Computed values

DFT-r2SCAN predicts that PtZnGe (No. 216) has a flat-surface solar absorptance of 25 %, a plasmonic FOM (−Re ε/Im ε) at 633 nm of 2.38, a 633 nm reflectivity of 82 % and a daylight transmittance at a film thickness of 10 nm of 54 %.
r²SCAN+rVV10 gives HfSb2S5 (No. 12) an E_form of -0.86 eV per atom.